{"formula": "ZrN", "sg": "Fm-3m, cubic", "case": "Ga solute, element-rich limits at μi = μi(pure element) or where a vacancy formation energy reaches zero, other compounds neglected", "xc": "optB86b-vdW on r²SCAN geometries", "remark": "the same calculation in r2SCAN missed its lab check", "Zr-rich equilibrium activation enthalpy of diffusion via V_N, with its most stable site as the zero of energy [eV]": 3.06, "N-rich equilibrium activation enthalpy of diffusion via V_N, with its most stable site as the zero of energy [eV]": 10.42}